With HSE, we obtain for hexagonal perovskite rubidium nickel chloride a theoretical bandgap energy of 4.01 eV. Calculations on a thin film exposing the (11-20) face of KBiS2 (potassium bismuth sulfide) (thickness ≈ 10 Å, Ag substituted for the outermost K) with GGA-PBEsol yield an ionization potential (IP) of 5.32 eV. With GGA-PBE, we obtain for a neutral vacant tantalum site in a sheet of TaWSe4 (supercell of 36 atoms) (remark: doubtful) a density of states N(E) averaged over approximately E_F ± 0.4 eV of 0.493 states/eV per atom. With PET-OMat-S (machine-learned potential), we obtain for CoNiGeSi [Pmn21, #31] an E_form of -0.37 eV/atom. With MACE-MPA-0+D3(BJ) (machine-learned potential), we obtain for a neutral vacant selenium site (site 3 of 3) in WMo3Se3S3Te2 [Pm, #6] (pure-element reservoirs, 24-atom supercell) a formation energy E_f of 2.89 eV. With PET-MAD-S 1.6 (machine-learned potential), we obtain for the (010) surface plane of TiTaSi4 [P2/c, #13] (d_slab = 8.6 Å) a specific surface energy of 2.34 J m⁻². Calculations on ScNbSe4 [P2/m, #10] with r²SCAN yield a density of states N(E) averaged over approximately E_F ± 0.2 eV of 0.173 states/eV per atom. With PBE+D3(BJ), we obtain for InNbSe2Te2 [P2/m, #10] a density of states N(E) averaged over approximately E_F ± 0.4 eV of 0.435 states/eV per atom, a shear modulus (VRH average) of 21.21 GPa, a Young's modulus (Voigt–Reuss–Hill average) of 54.16 GPa and an isotropic Poisson ratio (VRH) of 0.277. Calculations on a neutral vacant nitrogen site (next to 3 Cu) in CuGa2SiN4 [P-6m2, #187] (pure-element reservoirs, 32-atom supercell) with GGA-PBE (remark: doubtful: the cell isn't fully relaxed) yield a formation energy E_f of -0.63 eV. With r²SCAN+rVV10, we obtain for a 2D slab of WSTe [R3m, #160] (2-layer-thick film) (remark: doubtful) an ionization potential (IP) of 3.27 eV. Calculations on Au substituting for Pt in PtNiAl2 [I4/mmm] (1 in 8) with r²SCAN+SOC (remark: doubtful: it includes the strain energy of another functional's geometry) yield a substitutional energy of 1.50 eV. With HSE06@PBE, we obtain for a neutral In-on-Al antisite in InGaAlP3 [P3m1] (24-atom cell) a theoretical width of the largest electronic gap close to E_F of 1.927 eV and a theoretical E_LUMO − E_HOMO of 1.927 eV. With GGA-PBEsol, we obtain for the (001) surface of rock-salt InN [Fm-3m] (20.9 Å film) a specific surface energy of 0.93 J m⁻². With GGA-PBE, we obtain for the (10-10) surface plane of TaW2 [P-3m1, #164] (d_slab = 3.9 Å) a specific surface energy of 3.26 J m⁻². Calculations on a neutral vacant selenium site (next to 2 Ta and 1 Zr) in a sheet of HfZrTaSe6 (supercell of 27 atoms) with r²SCAN yield a work function of 4.93 eV. Experiment gives Ga (Cmce) a mean surface energy of 0.77 J/m² (293 K). With r²SCAN+D3(BJ), we obtain for the (010) surface plane of Ga (gallium) [Cmce, #64] (d_slab = 15.5 Å) (remark: doubtful: it includes the strain energy of another functional's geometry) a specific surface energy of 1.35 J m⁻².